First-principles data

[PBEsol on r²SCAN+rVV10 geometries] freestanding HfO2 membrane with (101) faces and 6 cation layers, derived from the tetragonal P42/nmc polymorph, hkl for a 3.6 × 3.6 × 5.2 Å cell, adsorbate-free, 2 Hf → Al substitution + 1 O vacancy per 45 Å² cell, Al in cation layer 2 (surface = 1) (remark: the same calculation in r2SCAN+rVV10 missed its lab check; the doped film is only metastable; the doped film is only metastable with the dopants in the middle): E(Al in the given layer) − E(Al at the film center) = -0.514 eV per Al